Calculated properties

Crystal & Space group & Method & DOS at EF [per eV per atom] \\
\hline
MoFe2Pt & I-4m2 & r2SCAN meta-GGA & 0.66 \\